{"compound": "Si with 1 Si atom(s) removed and 3 H atom(s) added (charge state +1, configuration 108426)", "method": "r2SCAN", "energy change from the start [eV]": -1.43}